DFT-r2SCAN predicts that cubic CdNSc$_3$ [Pm$\bar{3}$m] has a heat of formation of -1.12 eV atom⁻¹.
DFT-r2SCAN predicts that KAlTe2 [C2/c] has a density of 3.70 g cm⁻³, an energy relative to the most stable decomposition products of -73 meV/atom and an energy of cohesion of 3.21 eV atom⁻¹.